DFT results

1. Ru (space group P63/mmc), freestanding 1.07-nm-thick (0001)-oriented thin film, 5 atomic layers, with 7.9 O atoms/nm² adsorbed in an ordered layer on the top face: r2SCAN meta-GGA vertical distance of oxygen above the slab's uppermost atom 1.16 Å, minimum distance between adsorbed O and its nearest Ru neighbor 1.98 Å
2. Rh (space group Fm-3m), freestanding 1.14-nm-thick (100)-oriented thin film, 6 atomic layers, with 6.9 O atoms/nm² adsorbed in an ordered layer on the top face: r2SCAN meta-GGA vertical distance of oxygen above the slab's uppermost atom 1.01 Å, minimum distance between adsorbed O and its nearest Rh neighbor 2.15 Å